DFT (PBEsol) gives Ba2AsBr [R-3m] a heat of formation of -1.68 eV/atom.